Simulation summary

Task: estimate the WC result for KHgSb in P63mc.
Answer: formation energy -0.29 eV per atom